Calculated properties

- intermetallic TiWAl10 [No. 149], +1.5% biaxial strain in the (0001) plane, other dimensions held: PBEsol density of electronic states g(E) within roughly 0.4 eV on either side of the Fermi level 0.507 states/eV per atom, spin polarization near the Fermi level -4.41 %, strain-induced change in total energy 5.684 meV per atom, mean biaxial stress (tension positive) 3.721 GPa
- copper nickel oxide (CuNiO2) [No. 47], +1% uniaxial strain along [010]: r2SCAN+rVV10 density of electronic states g(E) within roughly 0.4 eV on either side of the Fermi level 0.493 states/eV per atom
- NiVO4 [P2/c], at 6 GPa: r2SCAN-L density of electronic states g(E) within roughly 0.4 eV on either side of the Fermi level 0.315 states/eV per atom, spin polarization near the Fermi level 75.87 %, maximum local spin moment 0.766 μ_B
- Cu4Au5Ge2Sb [No. 156]: HSE06 density of electronic states g(E) within roughly 0.4 eV on either side of the Fermi level 0.279 states/eV per atom